Simulation summary

- interstitial O near the interface of amorphous SiO2 on monolayer MoS2, 0.2 Å into the monolayer MoS2 from interface 1, bonded to 1 S at charge 0, bonded to 1 S at charge -2: TASK (remark: one site in one model; shallow levels aren't counted) stable charge across the gap of monolayer MoS2 0.00 e